1. Al3In5N4P4 (Cm): DFT-PBE DOS within ~0.4 eV of EF 0.087 states/eV per atom